Calculated properties

[ωB97M-V//ωB97X-D3(BJ)] gas-phase dissociative electron attachment e⁻ + MoOCl(OtBu) → MoO(OtBu) + Cl⁻ (remark: not checked against measurements): thermochemical threshold at 0 K = 0.79 eV
[r2SCAN-D4//ωB97X-D3(BJ)] the gas-phase dissociative electron attachment e⁻ + TiEtCl2 → TiEtCl + Cl⁻ (remark: not checked against measurements): thermochemical threshold at 0 K = 1.37 eV
[PBE0-D3(BJ)//ωB97X-D3(BJ)] gas-phase ion-pair formation e⁻ + YCp3 → YCp2⁺ + Cp⁻ + e⁻ (remark: not checked against measurements): thermochemical threshold at 0 K = 6.93 eV
[ωB97M-V//ωB97X-D3(BJ)] gas-phase EI fragmentation BBr₂I + e⁻ → [BBr₂]⁺ + I + 2e⁻ (remark: not checked against measurements): thermochemical threshold at 0 K = 10.40 eV
[CCSD(T)//ωB97X-D3(BJ)] gas-phase ion-pair formation e⁻ + Rh(OMe)2 → Rh(OMe)⁺ (rearranged) + OCH3⁻ + e⁻ (remark: not checked against measurements): thermochemical threshold at 0 K = 8.70 eV
[ωB97M-V//ωB97X-D3(BJ)] gas-phase dissociative electron attachment e⁻ + Rh(allyl)2 → Rh(allyl) + allyl⁻ (remark: not checked against measurements): thermochemical threshold at 0 K = 2.01 eV
[PBE0-D3(BJ)//ωB97X-D3(BJ)] gas-phase ion-pair formation e⁻ + IrCp(CO)(CNMe) → IrCp(CNMe)⁻ + CO⁺ + e⁻, CNMe: methyl isocyanide (remark: not checked against measurements): thermochemical threshold at 0 K = 15.77 eV
[r2SCAN-D4//ωB97X-D3(BJ)] gas-phase dissociative ionization e⁻ + SnMe(NMe2) → SnMe⁺ + NMe2 + 2 e⁻ (remark: not checked against measurements): thermochemical threshold at 0 K = 9.44 eV
[r2SCAN-D4//ωB97X-D3(BJ)] the gas-phase dissociative ionization e⁻ + SiH2(OMe) → SiH(OMe) + H⁺ + 2 e⁻ (remark: not checked against measurements): thermochemical threshold at 0 K = 16.15 eV
[B2GP-PLYP-D3(BJ)//ωB97X-D3(BJ)] gas-phase EI fragmentation CCl₃I + e⁻ → [CCl₂I]⁺ + Cl + 2e⁻ (remark: this method's mean absolute error is over its lab check's limit): thermochemical threshold at 0 K = 10.54 eV
[B2GP-PLYP-D3(BJ)//ωB97X-D3(BJ)] gas-phase ion-pair formation e⁻ + MoCp(CO)3 → MoCp(CO)2⁻ + CO⁺ + e⁻ (remark: not checked against measurements): thermochemical threshold at 0 K = 14.36 eV
[r2SCAN-D4//ωB97X-D3(BJ)] the gas-phase dissociative electron attachment e⁻ + TaClBr3 → TaBr3 + Cl⁻ (remark: not checked against measurements; a ground state's spin is unsure): thermochemical threshold at 0 K = 0.99 eV